Calculated properties

Compound; Symmetry; Case; Theory; Computed minimum vertical band gap [eV]
Y2SeO6; I-42m; on the lattice of Y2SO6; rMS-RPBEl; 4.378
La2ScAlSe6; Fm-3m; -; HSE; 1.253
CTl4Cl6O; R3m; -; HSE; 1.854
Sn2HfSe5S; Cm; on the lattice of Sn2PtSe5S; HSEsol; 1.245